Crystal, Symmetry, Case, Method, Remark, Result
rhombohedral Tm6UO12, "R-3, rhombohedral", self-trapped hole polaron, r²SCAN, -, trapping energy 0.65 eV; level above valence band 1.76 eV; distortion energy 1.11 eV; hopping barrier 0.05 eV
orthorhombic ordered Cd0.25Zn0.75Se, "Amm2, orthorhombic", self-trapped hole polaron, r2SCAN+rVV10, no self-trapped carrier was found, trapping energy 0.00 eV
triclinic C22H8F8, "P-1, triclinic", excess electron self-trapped as a small polaron, r2SCAN+rVV10, the carrier may be free, trapping energy 0.17 eV; level below conduction band 0.41 eV; distortion energy 0.24 eV
monoclinic KH3Se2O8, "P21/c, monoclinic", self-trapped hole polaron, r²SCAN, -, trapping energy 1.46 eV; level above valence band 3.35 eV; distortion energy 1.89 eV
tetragonal Ag2ZnSiTe4, "I-4, tetragonal", excess electron self-trapped as a small polaron, r2SCAN+rVV10, no self-trapped carrier was found, trapping energy 0.00 eV
RbZn4(BO3)3, P2/c, self-trapped hole, r²SCAN, -, trapping energy 0.70 eV; level above valence band 1.81 eV; distortion energy 1.11 eV; hopping barrier 0.23 eV
monoclinic YBS3O12, "C2/c, monoclinic", self-trapped hole polaron, r²SCAN, -, trapping energy 1.09 eV; level above valence band 2.68 eV; distortion energy 1.59 eV
orthorhombic Cs2CdSn3Se8, "P212121, orthorhombic", excess electron self-trapped as a small polaron, r2SCAN+rVV10, no self-trapped carrier was found, trapping energy 0.00 eV